DFT results

PET-MAD-S 1.6 (machine-learned potential) run on YSc2InN4 [P4/mmm] finished: shear modulus (Hill average) = 132.1 GPa, Young's modulus (Hill average) = 318.6 GPa, elastic constant C11 = 345.4 GPa, elastic constant C12 = 97.66 GPa, elastic constant C13 = 98.54 GPa, elastic constant C33 = 344.6 GPa
PBEsol run on orthorhombic TiW6Ga [No. 38] finished: shear modulus (Hill average) = 109.3 GPa, Young's modulus (Hill average) = 287.6 GPa, Poisson's ratio (Hill average) = 0.315, longitudinal speed of sound in a polycrystal = 4.984 km/s, transverse speed of sound in a polycrystal = 2.590 km/s, elastic Debye temperature = 345.8 K
MACE-MPA-0 (machine-learned potential) run on ScZn3InO6 [R3m] finished: shear modulus (Hill average) = 46.24 GPa, Young's modulus (Hill average) = 124.0 GPa, elastic constant C11 = 203.7 GPa, elastic constant C12 = 121.3 GPa, elastic constant C13 = 77.46 GPa, elastic constant C33 = 208.0 GPa
PET-MAD-S 1.6 (machine-learned potential) run on tetragonal LaMg6Al2 [No. 123] finished: shear modulus (Hill average) = 23.91 GPa, Young's modulus (Hill average) = 61.64 GPa, elastic constant C11 = 66.60 GPa, elastic constant C12 = 43.09 GPa, elastic constant C13 = 38.08 GPa, elastic constant C33 = 66.78 GPa
PET-OMAD-S (machine-learned potential) run on tetragonal MgTaRh2 [No. 123] finished: shear modulus (Hill average) = 62.98 GPa, Young's modulus (Hill average) = 163.7 GPa, elastic constant C11 = 201.8 GPa, elastic constant C12 = 110.8 GPa, elastic constant C13 = 107.2 GPa, elastic constant C33 = 173.4 GPa
MACE-MPA-0 (machine-learned potential) run on monoclinic ordered Cs0.5Rb0.5HS [No. 6] (remark: doubtful: the cell is unstable against strain in DFT) finished: shear modulus (Hill average) = 6.94 GPa, Young's modulus (Hill average) = 17.54 GPa, Poisson's ratio (Hill average) = 0.264, longitudinal speed of sound in a polycrystal = 2.865 km/s, transverse speed of sound in a polycrystal = 1.622 km/s, elastic Debye temperature = 173.1 K
PET-MAD-S 1.6 (machine-learned potential) run on In2Al5As5Sb2 [R3m] finished: shear modulus (Hill average) = 30.59 GPa, Young's modulus (Hill average) = 78.21 GPa, elastic constant C11 = 105.3 GPa, elastic constant C12 = 38.39 GPa, elastic constant C13 = 31.24 GPa, elastic constant C33 = 117.3 GPa
MACE-MPA-0 (machine-learned potential) run on trigonal Y3GaAl2N6 [No. 156] finished: shear modulus (Hill average) = 28.66 GPa, Young's modulus (Hill average) = 79.69 GPa, elastic constant C11 = 170.7 GPa, elastic constant C12 = 85.07 GPa, elastic constant C13 = 98.21 GPa, elastic constant C33 = 190.6 GPa